Computed values

tetragonal CuPdHf2 (P4/mmm) by PET-MAD-S 1.6 (machine-learned potential) (remark: without LO-TO splitting) => highest optical phonon frequency at Γ 157 1/cm
tetragonal SnY2S (I4_1/amd) by HSE06 => computed energy gap 0.00 eV
CaZn2AlSi, (100) film, about 12 Å thick ({100} on the underlying tetragonal axes) by r2SCAN => DOS near E_F (about ±0.2 eV) 0.329 states/eV per atom
(010) triclinic NbCuO3 surface (P-1), 4.5 Å film by r2SCAN => computed energy gap 1.28 eV [experimental value: bulk NbCuO3 (monoclinic, C2/m): band gap 2.0 eV]
tetragonal Ag2Ti3 (I4/mmm), Pb replacing Ag (Pb_Ag), 1 in 18 by LDA (remark: doubtful: it includes the strain energy of another functional's geometry) => substitution energy E_sub 0.13 eV
(100) orthorhombic MgCaGe surface (Pnma), 14.8 Å film by r2SCAN+rVV10 => E_vac − E_CBM 1.84 eV
tetragonal ZnRh2Ir (I4/mmm) by LDA => DOS near E_F (about ±0.4 eV) 0.851 states/eV per atom
monoclinic FeLaGe2 (P2_1/m) by r2SCAN => DOS near E_F (about ±0.4 eV) 0.543 states/eV per atom